Sr2(SO3)(SO4) (Cm), at T = 300 K; r²SCAN; lattice thermal conductivity 2.3 W/(m K); isotopically pure lattice thermal conductivity 2.3 W/(m K); lattice thermal conductivity in 100 nm grains 1.8 W/(m K); lattice thermal diffusivity 1.2 mm²/s; heat capacity weighted anharmonic linewidth percent of frequency 2.9
Cs3TlHg2Br8 (P-3m1); r2SCAN+rVV10; field gradient Vzz (Hg) -19.3 ×10²¹ V/m²; field gradient's asymmetry (Hg) 0.00; quadrupole coupling size (Hg) 181 MHz; highest NQR line (Hg) 90.3 MHz
Ba2Sr3Mg2 (Cmmm); r²SCAN; states at the Fermi level per eV per atom of its element (Ba 5d) 0.79; states at the Fermi level per eV per atom of its element (Sr 4d) 0.70
Cu3(CO3)2(OH)2 (P21/c), at T = 300 K; r²SCAN; median free path (heat carriers) 34 nm; median lifetime (heat carriers) 13 ps
VMn3Co4 (I4/mmm); r2SCAN + spin-orbit coupling; magnetic anisotropy constant -0.094 MJ/m³; magnetic anisotropy energy -0.0069 meV per magnetic atom
BaMnBr5 (C2/c); r2SCAN+U+rVV10 shifted to the HSE06 gap; onset of direct absorption at 10 per μm 1.94 eV; direct absorption at 589 nm 19 per μm
Ag2HgGeSe2S2 (Fmm2); HSE06 + spin-orbit coupling; undoped Seebeck coefficient with scattering by density of states (600 K) -666 μV/K; undoped Seebeck coefficient with scattering by density of states (900 K) -426 μV/K
Rh2CrSn (P4/mmm); r2SCAN + spin-orbit coupling; magnetic anisotropy constant -0.18 MJ/m³; magnetic anisotropy energy -0.069 meV per magnetic atom
Si0.48Al0.29La0.23Ox glass; r2SCAN+U with HSE06's shift (remark: a learned potential made the glass); theoretical Tauc gap 6.386 eV; refractive index at 633 nm 1.668
Mg0.938Cr0.062O (Fm-3m), disordered solid solution; r²SCAN; mean sizes of spin moments in atomic spheres (Cr) 3.10 μB
PtS2O6F2 (P-3); r2SCAN+rVV10; rms displacement at 298 K (Pt, c) 0.127 Å; rms displacement at 298 K (Pt, perpendicular to c) 0.109 Å; rms displacement at 298 K (S, c) 0.122 Å; rms displacement at 298 K (S, perpendicular to c) 0.120 Å; rms displacement at 298 K (O, c) 0.174 Å; rms displacement at 298 K (O, perpendicular to c) 0.138 Å
TiFeCo2 (P4/mmm); r2SCAN + spin-orbit coupling; magnetic anisotropy constant -0.69 MJ/m³; magnetic anisotropy energy -0.071 meV per magnetic atom
LaAu2Sb (Pmmn); r²SCAN; field gradient Vzz (Au) 17.7 ×10²¹ V/m²; field gradient's asymmetry (Au) 0.53
La3AuC (C2/m); r²SCAN; resistivity times mean free path along worst axis 46.3 ×10⁻¹⁶ Ω m²
Ba2AcRhO6 (C2/m); r²SCAN; spin wave stiffness 274 meV Å²; exchange stiffness 1.4 pJ/m
w-InN, native N interstitial; HSE (remark: further charges may be stable); transition level above valence band (+3/+2) 0.05 eV; transition level below conduction band (+3/+2) 0.62 eV; transition level above valence band (+2/+1) 0.55 eV; transition level below conduction band (+2/+1) 0.12 eV